At the r²SCAN level, triclinic SrLa₇Cu₃ZnO₁₆ (space group P1, no. 1) shows a Cu–O nearest-neighbor distance of 1.88 Å, a Zn–O nearest-neighbor distance of 1.95 Å, a La–O nearest-neighbor distance of 2.31 Å and a Sr–O nearest-neighbor distance of 2.44 Å.

According to r²SCAN, rhombohedral BaCu₂Ga (space group R3̄m, no. 166) has a Cu–Ga nearest-neighbor distance of 2.49 Å and a Ba–Cu nearest-neighbor distance of 3.15 Å.

At the r²SCAN level, monoclinic NbPd₂Au₆ (space group C2/m, no. 12) shows a Nb–Pd nearest-neighbor distance of 2.80 Å, a Pd–Au nearest-neighbor distance of 2.81 Å, a Nb–Au nearest-neighbor distance of 2.82 Å and a NN Au–Au separation of 2.83 Å.

According to r²SCAN, tetragonal ZrTaC₂ (space group P4/mmm, no. 123) has a Ta–C nearest-neighbor distance of 2.28 Å and a Zr–C nearest-neighbor distance of 2.28 Å.

At the r2SCAN+rVV10 level, monoclinic RbCdRuBr₆ (space group C2, no. 5) shows a Ru–Br nearest-neighbor distance of 2.50 Å, a Cd–Br nearest-neighbor distance of 2.73 Å and a Rb–Br nearest-neighbor distance of 3.27 Å.

According to r²SCAN, orthorhombic SbP₂O₆ (space group Cmcm, no. 63) has a P–O nearest-neighbor distance of 1.48 Å and a Sb–O nearest-neighbor distance of 2.23 Å.

At the r²SCAN level, tetragonal CrNi₁₂Sb₃ (space group P4/mmm, no. 123) shows a Cr–Ni nearest-neighbor distance of 2.50 Å, a NN Ni–Ni separation of 2.50 Å and a Ni–Sb nearest-neighbor distance of 2.58 Å.

At the r²SCAN level, hexagonal Hf₆AlBi₂ (space group P6̄2m, no. 189) shows a Hf–Al nearest-neighbor distance of 2.69 Å and a Hf–Bi nearest-neighbor distance of 2.97 Å.

According to r²SCAN, hexagonal ScIrSn (space group P6₃/mmc, no. 194) has an Ir–Sn nearest-neighbor distance of 2.65 Å and a NN Sc–Sc separation of 3.04 Å.

At the r²SCAN level, hexagonal YAgIn (space group P6̄m2, no. 187) shows an Ag–In nearest-neighbor distance of 2.77 Å and an Y–Ag nearest-neighbor distance of 3.29 Å.

According to r2SCAN+U+rVV10, KAlVBr6 (space group P-31c) has an Al–Br nearest-neighbor distance of 2.51 Å, a V–Br nearest-neighbor distance of 2.63 Å and a K–Br nearest-neighbor distance of 3.21 Å.

According to r²SCAN, monoclinic MgNb₂Rh₃Bi₃ (space group Cc, no. 9) has a Nb–Rh nearest-neighbor distance of 2.60 Å, a Rh–Bi nearest-neighbor distance of 2.68 Å and a Mg–Rh nearest-neighbor distance of 2.80 Å.

According to r2SCAN+rVV10, orthorhombic Ba₄AsS₂ (space group Cmcm, no. 63) has a Ba–S nearest-neighbor distance of 3.09 Å and a Ba–As nearest-neighbor distance of 3.31 Å.

According to r²SCAN, monoclinic Ba₂Ir₂In₃ (space group C2/m, no. 12) has an Ir–In nearest-neighbor distance of 2.72 Å and a Ba–Ir nearest-neighbor distance of 3.14 Å.

According to r2SCAN+rVV10, La4YP5 (space group I4/m) has an Y–P nearest-neighbor distance of 2.91 Å and a La–P nearest-neighbor distance of 2.97 Å.

According to r²SCAN, V3W (space group P4/mmm) has a NN V–V separation of 2.63 Å and a V–W nearest-neighbor distance of 2.63 Å.